{"formula": "cubic trinickel silicide", "sg": "No. 221", "case": "vanadium diffusing interstitially", "xc": "PBEsol on r²SCAN geometries", "m_V, lowest-energy state [μB]": 0}